Calculated properties

When polar orthorhombic (Pca21) Hf0.5Zr0.5O2 with Ba on 3.12% of the cation sites and compensating vacancies on 1.56% of the O sites (stress-free, one Zr16Hf15BaO63 SQS, monodomain, 1 = long axis, 3 = polarization direction with fluorite as the nonpolar reference) is calculated with HSE (remark: not checked against measurements), the piezoelectric coefficient d33 is -1.5 pm/V, the piezoelectric coefficient d31 is -4.3 pm/V, the piezoelectric coefficient d32 is -2.7 pm/V, the piezoelectric coefficient d15 is -4.4 pm/V, the piezoelectric coefficient d24 is 5.6 pm/V and the film piezoelectric modulus d33,f under substrate clamping, along c is -3.50 pm/V.

When the gas-phase insertion NbBr5 + SiF2 → Nb(SiBrF2)Br4 is calculated with ωB97M-V//ωB97X-D3(BJ) (remark: this method missed its lab check on transition metals' reaction enthalpies), the ΔHr(T = 298 K) is -131.4 kJ/mol, the free enthalpy of reaction ΔrG at 100 °C and 1 bar is -66.8 kJ/mol, the free enthalpy of reaction ΔrG at 200 °C and 1 bar is -48.8 kJ/mol, the free enthalpy of reaction ΔrG at 300 °C and 1 bar is -30.9 kJ/mol and the free enthalpy of reaction ΔrG at 400 °C and 1 bar is -13.0 kJ/mol.

We ran DD-PBE0 on HSE06 geometries on the vacancy–vacancy complex (VTi–VO) in rutile (TiO2) (charge -1, spin 1/2, about C1 symmetry, nucleus: Ti with 6 O at 1.88 to 2.01 Å, 2.01 Å from the atom with the most spin) (remark: this charge is never the stable one) and found that its ⁴⁷Ti isotropic hyperfine coupling constant is 3.22 MHz, its dipolar hyperfine constant T for ⁴⁷Ti (A∥ = a_iso + 2T) is -0.19 MHz, its nuclear quadrupole coupling constant CQ of ⁴⁷Ti is 17.4 MHz and its local spin population from Voronoi analysis is -0.030 electrons.

When the gas-phase ion-pair formation e⁻ + V(OiPr)2 → V(OiPr)⁺ + OiPr⁻ + e⁻ is calculated with ωB97M-V//ωB97X-D3(BJ) (remark: not checked against measurements), the thermochemical threshold at 0 K is 9.36 eV.

When the gas-phase dissociative electron attachment e⁻ + SeEtCl → SeCl⁻ + C2H5 is calculated with r2SCAN-D4//ωB97X-D3(BJ) (remark: not checked against measurements), the thermochemical threshold at 0 K is 0.05 eV.

We ran RPBE on Σ5 (210) symmetric tilt boundary with [001] tilt axis in face-centered cubic rhodium (remark: not checked against measurements) and found that its work of separation (W_sep) is 3.26 J/m^2.

When a surface Al atom (bonded to 3 N, and to C of the adsorbate; 0.1 Å below the adsorbate-free surface's top heavy atom) beside the adsorbed product of the step SiMe3(NMe2) → SiMe3* + NMe2* on clean AlN(10-10) surface (θ = 1.08 nm⁻²) is calculated with PBEsol ΔSCF on r2SCAN+rVV10 geometries (remark: its lab check passed, but had no case like this; its calibration, in a metal, may not carry over; the product may have lower forms), the Al 2p3/2 binding energy (referenced to the vacuum level of the adsorbate-free surface, calibrated to one measured line) is 78.09 eV.

When the H–C complex (H_i–C_N) in β-Si3N4 (P63/m) (charge 0, Cs symmetry, local vibrational mode: the 2nd highest of 2, a bend or wag of H across its bond to C) is calculated with RPBE at r2SCAN's lattice (remark: may lie within the host's longitudinal optical band), the harmonic vibrational wavenumber is 1144 cm⁻¹.

We ran HSE06 (relaxed in HSE06) on self-trapped holes (a peroxide at charge +2) in amorphous In-Zn oxide (In:Zn = 1:5) (on atoms within a few Å of an O site at the top of the valence band, originally bonded to Zn at 1.88 Å, Zn at 2.01 Å, Zn at 2.06 Å, Zn at 2.09 Å) (remark: a learned potential made the glass; not checked against measurements, and a related check on crystals missed; one site in one model) and found that its (0/2+) transition level below the conduction band is 1.17 eV, its (+/2+) double donor level below the conduction band is 0.89 eV, its (0/+) donor level below the conduction band is 1.45 eV, its (0/2+) transition level above the valence band is 0.85 eV, its (+/2+) double donor level above the valence band is 1.13 eV and its (0/+) donor level above the valence band is 0.57 eV.

We ran r2SCAN+rVV10 on SiMe3(OH) adsorbed on bare Ru(0001) (coverage 0.99 per nm², intact) (remark: this method missed its lab check) and found that its adsorption energy, defined as E(adsorbate/surface) − E(surface) − E(free adsorbate) is -1.10 eV.

We ran GGA-PBEsol on wurtzite GaN with Mg on 16.7% of the cation sites and Si on 16.7% of the cation sites (stress-free, one quasi-random Ga32Mg8Si8N48 cell) (remark: not checked against measurements) and found that its kt² is 2.4 %.

When the band of the antisymmetric deformation of CH3 bonded to O (mixed with the antisymmetric deformation of CH3 bonded to C; 2 modes per cell) at the reacting site after the step O-H* + Hf(MeCp)2Me(OMe) → O-Hf(MeCp)2(OMe)* + CH4 on low-cristobalite SiO2(101) (single-silanol coverage: 4.9 nm⁻²) (1.6 nm² supercell) is calculated with r2SCAN+rVV10 (remark: such values missed their lab check in r2SCAN+rVV10; the product may have lower forms), the position of the band's lowest-lying mode in the harmonic approximation is 1483 cm⁻¹ and the ν̃_harm of the band's highest-wavenumber component is 1492 cm⁻¹.

We ran HSE on the vacancy–W complex (VSn–WSn) in rutile SnO2 (at the global minimum of its migration energy profile) (remark: not checked against measurements) and found that its ΔV_rel (q = -2, EF = EV) is 4.0 Å³ and its Ω_rel for q = -2 with EF at the conduction-band minimum is -13.6 Å³.

When a C dopant on an O site (CO) in ZnO (charge 0, spin 1, about C1 symmetry, nucleus: Zn with 3 O at 1.95 to 1.99 Å and 1 C at 2.04 Å, 2.04 Å from the atom with the most spin) is calculated with DD-PBE0 on HSE06 geometries, the CQ(⁶⁷Zn) is 7.84 MHz and the local spin population from Voronoi analysis is 0.105 electrons.

When a Ga atom (bonded to 4 O; 3.97 Å from the defect) at an O vacancy holding one H (charge -1; as H on metal; the missing O was bonded to 1 Ga and 2 Zn; nearest metals Ga at 1.5 Å, Zn at 1.7 Å, Zn at 1.8 Å, Zn at 2.7 Å and Ga at 3.3 Å) in amorphous phase of In-Ga-Zn-O with 1:3:6 cation stoichiometry is calculated with LAK on r2SCAN geometries (remark: such values missed their lab check; a learned potential made the glass; metals trap two of the electrons, and in HSE06 such forms are almost never as stable as charge +1), the ⁷¹Ga quadrupolar coupling constant C_Q is -16.9 MHz.

We ran optB88-vdW//rev-vdW-DF2 on adsorbed WOI on W(110) (remark: the same calculation in rev-vdW-DF2 missed its lab check) and found that its energy of adsorption (negative = exothermic) is -6.82 eV and its formation energy referenced to solid W and gas-phase HI, H2O and H2 is -3.02 eV.

When HfN (Fm-3m) (in shear on (001) along [110], other stresses relaxed) is calculated with r²SCAN, the initial shear modulus is 133 GPa.

When regular Ga–O bond near the interface between amorphous InGaZnO4 and amorphous Al2O3 on top of it (1.1 Å into the amorphous InGaZnO4 from interface 2, total charge 0, reaction: Ga-O + H2 → Ga-H + H-O) is calculated with r²SCAN (remark: one path at one site in one model; may include a change elsewhere in the stack; the bonds that change differ from those named; only H's modes are counted; not checked against measurements), the ΔE_ZPE‡ (forward, H) is -0.058 eV, the zero-point energy correction to the forward activation energy, with deuterium is -0.041 eV, the ΔE_ZPE,rev (H) is -0.102 eV, the ΔZPE of the reverse barrier with deuterium is -0.072 eV, the zero-point energy contribution to ΔE of reaction, with hydrogen is 0.044 eV and the reaction ZPE change, products minus reactants, with D is 0.031 eV.

We ran ωB97M-V//PBE0-D3(BJ) on the gas-phase reaction SnMe2Cl2 → SnMeCl2 + Me and found that its reaction enthalpy for bond cleavage at 298 K is 286.9 kJ/mol, its reaction Gibbs energy, ΔrG, at T = 298 K and p = 1 bar is 239 kJ/mol, its reaction Gibbs energy, ΔrG, at T = 500 K and p = 1 bar is 205 kJ/mol and its reaction Gibbs energy, ΔrG, at T = 700 K and p = 1 bar is 171 kJ/mol.

We ran r2SCAN+rVV10 on Cu/1H-MoSe2 monolayer with one upper-face Se monovacancy (one Cu atom, no substrate) (landing site when arriving from above, periodic 80-atom sheet) and found that its E_HOMO − E_vac (atom side) is -4.87 eV and its energy of the lowest unoccupied state referenced to the atom-side vacuum level is -4.51 eV.

We ran RPBE//rev-vdW-DF2 on the reaction Mo(CH2CHCH2)Cp(CO)2* → Mo(CH2CHCH)Cp(CO)2* + H* on Mo(110) precovered with 4.6 H per nm² (1.75 nm² surface supercell) and found that its ETS relative to the gas-phase reactant is -1.59 eV and its coverage-induced shift of the transition-state energy from its clean-surface value, both relative to the gas phase is -0.12 eV.

We ran r²SCAN on an O atom (bonded to 1 In and 3 Zn; 2.65 Å from the defect) at interstitial H (charge +1; as a hydroxyl; nearest metals Zn at 2.4 Å, Zn at 2.5 Å, Ga at 2.6 Å, In at 2.8 Å and Zn at 2.8 Å) in a-InGaZnO4 (cooling rate 270 K/ps) (remark: not checked against measurements; a learned potential made the glass; includes a lasting rearrangement of the glass; without the cell's charged background, about 0.2 eV higher per unit of positive charge; with the core hole its sign may differ) and found that its O 1s binding energy shift in the initial-state approximation, relative to the O mean in the pristine film is -0.30 eV and its defect-induced initial-state shift in the O 1s binding energy of the same atom is -0.01 eV.

We ran PBE0-D3(BJ)//ωB97X-D3(BJ) on Cl⁻ production by DEA to gas-phase MoF3Cl with MoF3 as the neutral fragment (remark: not checked against measurements) and found that its thermochemical threshold at 0 K is -0.20 eV.

We ran rev-vdW-DF2//r2SCAN+rVV10 on the etch reaction LaF3(s) + HCOOH(g) → LaF2(HCOO)(g) + HF(g) of bulk LaF3 (P-3c1) (remark: only r2SCAN+rVV10 has a lab check's verdict) and found that its net reaction energy per atom removed is 3.80 eV.

We ran ωB97M-V//ωB97X-D3(BJ) on the gas-phase dissociation SnMe2⁻ → SnMe⁻ + CH3 (remark: not checked against measurements) and found that its dissociation energy D_0 is 2.25 eV.

We ran BEEF-vdW on rescaled rev-vdW-DF2 geometries on N substituting for one Co atom 4.0 Å beneath the (0001) surface of ferromagnetic Co (structural relaxation displaces nitrogen from the site) (remark: the same calculation in rev-vdW-DF2 missed its lab check on pure metals) and found that its E_sub (N from NH3(g) − 3/2 H2(g), Co to FM bulk Co) is 3.01 eV.

We ran GGA-PBEsol on wurtzite AlN alloyed with La at 8.33% of cation sites, where La-containing and La-free basal cation planes alternate (no applied stress or strain, modeled with an Al44La4N48 cell) (remark: not checked against measurements) and found that its a-axis lattice parameter is 3.181 Å and its c-axis lattice constant is 5.095 Å.

We ran HSE06 on r2SCAN+rVV10 geometries on a 7-layer stack of BN in Ab Bc Ca Ab Bc Ca Ab stacking (stacking listed bottom to top, anions in uppercase) (remark: not checked against measurements) and found that its energy of the valence band top at K measured from the vacuum level above is -5.923 eV, its wavefunction weight on layer 1 from the bottom at the valence band edge Ev is 100 %, its wavefunction weight on layer 2 from the bottom at the valence band edge Ev is 0.00 %, its wavefunction weight on layer 3 from the bottom at the valence band edge Ev is 0.00 %, its wavefunction weight on layer 4 from the bottom at the valence band edge Ev is 0.00 % and its wavefunction weight on layer 5 from the bottom at the valence band edge Ev is 0.00 %.

We ran ωB97M-V/SMD//B3LYP-D4 with no outer waters on [Pt(C2H3O2)(H2O)3]⁺(aq) (square planar, singlet, ligand bound by 1 carboxyl O; ligand, in any protonation state: acetate) and found that its E(HOMO) is -9.941 eV, its LUMO energy (may be a diffuse state) is 0.452 eV, its solvation energy ΔE_solv in implicit solvent is -319.8 kJ/mol and its total dipole moment (COM origin) is 10.15 D.

When ScAg2In (Fm-3m) (r2SCAN structure) is calculated with r2SCAN + spin-orbit coupling, the ballistic-limit conductance per cross-sectional area, current crossing the (001) plane is 0.464 ×10¹⁵ S/m², the ballistic-limit conductance per cross-sectional area, current crossing the (110) plane is 0.471 ×10¹⁵ S/m² and the ballistic-limit conductance per cross-sectional area, current crossing the (111) plane is 0.504 ×10¹⁵ S/m².

We ran r2SCAN+rVV10 on wurtzite AlN with Gd on 8.33% of the cation sites ((0001) film at 0% biaxial strain, one quasi-random Al44Gd4N48 cell, single domain) (remark: this method missed its lab check) and found that its piezoelectric modulus d33,f of a laterally clamped film along the surface normal is 4.82 pm/V.

When the reaction Ir(CH2CHCH2)(CO)3(g) → Ir(s) + CH2CCH2(g) + 3 CO(g) + 1/2 H2(g) is calculated with ωB97M-V with measured sublimation enthalpies (remark: this method missed its lab check), the ΔrH(298 K) is 2.27 eV.